The reaction O-[C5H13O2Si]* + Hf(NEtMe)4 → O-Hf(NEtMe)3* + [C5H13O2Si]NEtMe* (Hf(NEtMe)4 = tetrakis(ethylmethylamido)hafnium) at a full inhibitor layer of trimethoxy(propyl)silane (bound by Si(nPr)(OMe)3 + H* → SiC5H13O2* + CH4O; 2.5 per nm²), less one molecule per cell, on amorphous HfO$_2$ film surface with an areal OH density of 6.7/nm² (10 Pa gas pressure, 1.19 nm² cell) was studied in transition-state theory on optB88-vdW//r2SCAN+rVV10 (remark: not checked against measurements; a by-product's leaving isn't counted; an unconfirmed saddle; crowded by its periodic images; one patch of a glass that a learned potential made; other bonds change too; the product can fall back, so it assumes a further step that takes 1 s; with estimated vibrations), where its log10 of the net rate per site in s⁻¹, ignoring competing reactions (250 °C) equals -13.7 and its log10 of the net rate per site in s⁻¹, ignoring competing reactions (350 °C) equals -14.4.